Calculated properties

Calculations on interstitial O near the interface of SiO2 with the ±c faces of 4H-SiC (0.4 Å into the amorphous SiO2 from interface 2, the C face, (000-1), of 4H-SiC against SiO2, bonded to 1 C + 1 Si at charge +1, bonded to 3 Si at charge -2) with DFT-r2SCAN (remark: one site in one model; a metastable level in HSE06; the same calculation in HSE06 missed its lab check) yield a -1/-2 trap level above the valence band edge of 4H-SiC of 2.38 eV.